Calculated properties

formula, symmetry, system, theory, remark, result
a-In–Ga–Zn–O with cation ratio In:Ga:Zn = 5:1:3, -, "Ga atom (with a share of the trapped electrons; neighbours O at 1.86, 1.91 and 1.94 Å; nearest metal Zn at 2.38 Å; 1.71 Å from the defect) at an O vacancy (charge 0; the missing O was bonded to 2 In, 1 Ga and 1 Zn; nearest metals Ga at 1.7 Å, Zn at 1.7 Å, In at 2.5 Å, In at 3.0 Å and Ga at 3.5 Å)", HSE06 on r²SCAN geometries, such values missed their lab check; a learned potential made the glass, quadrupole coupling C_Q of ⁷¹Ga -28.0 MHz; field-gradient asymmetry η 0.41
LaScO3 in its perovskite form, -, "(111) film at 0% biaxial strain, space group Pnma, pseudocubic axes a ≤ b ≤ c, single domain at 0 K and fixed strain", PBEsol, not checked against measurements; functionals give different space groups, mean static permittivity 32.4; static permittivity normal to the film 31.3; static permittivity along a 32.8; static permittivity along b 32.2; static permittivity along c 32.2
4H-SiC, -, "Be(C), cubic-like C lattice site (k), N↑ − N↓ = 2 at charge +2 and 3 at charge +1 (moments in μB), local-minimum but not lowest-energy structure at charge +2", HISS, "it has rearranged away from the named sites; one charge is never the lowest (negative U); one vibration describes it poorly; such barriers missed their lab check, and real ones can be far lower", classical capture barrier from the configuration-coordinate curves (hole capture at charge +1) 0.02 eV; Marcus capture barrier (hole capture at charge +1) 0.01 eV
α-AlF3(01-12) with one added AlF3 unit, -, "reaction Al* + 3 F* + 3 SiI4(g) → AlI3(g) + 3 SiFI3(g) at the added Al atom (originally bonded to 5 F), 1.92 nm² cell", RPBE//r²SCAN+rVV10, r2SCAN+rVV10 missed its lab check on which materials etch, overall reaction energy per atom removed 1.19 eV
rock-salt TiN, -, Mn(Ti), PBEsol, it may have changed its form; not checked against measurements, change in formation energy at a hydrostatic volume change of -1.5% -71 meV; change in formation energy at -2% biaxial strain in the (001) plane -140 meV
antipolar orthorhombic (Pbca) Hf0.5Zr0.5O2 with Si on 6.25% of the cation sites, -, "clamped to the polar phase's (001) plane at +1% biaxial strain, in its own lowest orientation, one quasi-random Hf15Zr15Si2O64 cell", r²SCAN+rVV10, not checked against measurements, shortest edge of the pseudocubic cell 4.942 Å; middle edge of the pseudocubic cell 5.073 Å; longest edge of the pseudocubic cell 5.347 Å
interstitial H in amorphous In-Ga-Zn oxide (In:Ga:Zn = 1:1:2), -, 162-atom sample no. 5, r²SCAN, a learned potential made the glass; not checked against measurements; the RPA puts such levels lower in energy; the trap may ionise in a larger cell, "transition level below conduction band (+1/-1, between each charge's most stable site) -0.90 eV"
ZnInGaO4, "R3m, rhombohedral", "P(O), ordered arrangement assumed, charge q = -1, O-site local environment: 3 × Ga, 1 × Zn", r²SCAN + T-matrix, "not checked against measurements; the defect's scattering is probably a little low; a weak resonance can come from the cell's size; the real, disordered material conducts heat much less well", resonant phonon-scattering frequency 1.9 THz
polar o-HfO2 co-doped with cation-site Nb (6.25%) and anion-site N (3.12%), -, "fully relaxed Hf30Nb2O62N2 supercell, one special quasi-random structure", HSE06, not checked against measurements, lattice constant a 5.247 Å; lattice constant b 5.024 Å; lattice constant c 5.058 Å
layer of (001)-oriented m-HfO2 with an amorphous SiO2 underlayer, -, Hf atom (bonded to 6 O at 1.90 to 2.64 Å; 2.5 Å from the defect's centre; 0.8 Å into the monoclinic HfO2 from the interface) at an O vacancy (charge +1; spin moment 1 μB; 2.6 Å into the monoclinic HfO2 from the interface) in a stack, PBEsol ΔSCF on HSE06 geometries, atoms' shifts narrowly missed their lab check; one small model of the interface; the frozen core made Hf's shifts 21% too large in test molecules, initial-state part of the Hf 4f shift (relative to the same atom without the defect) 0.29 eV
"hydroxylated monoclinic ZrO2(-111), with 4.5 bridging OH per nm²", -, "C atom (bonded to 2 O and C) of intact adsorbed acetic acid, coverage 0.75 per nm²", r²SCAN on r²SCAN+rVV10 geometries, "at best metastable, as a reacted form is lower; a bond of the surface opens; less sure, as electrons probably drifted into a level that the hole pulls down", "Bader charge of C (with the core hole, counting its charge) 0.47 e; adsorbate's gain of Bader electrons with the core hole (which overstates the charge transfer) 0.26"
Al, "Fm-3m, cubic", "pair of N atoms occupying interstitial sites, 2.84 Å pair in a 108-site cell, 4 Al in the first shell of each N, 1 host atom common to both", RPBE on rescaled r²SCAN geometries, "not checked against measurements; takes r2SCAN's k-mesh correction, which is too large for this functional; the interaction reaches far, so further shells and periodic images may matter", binding energy (positive if they attract) 0.313 eV